{"compound": "(10-10) K2Mg2Si2O7 surface", "space_group": "#162", "system": "8.8 Å slab", "method": "HSE06", "ionization energy [eV]": 5.03}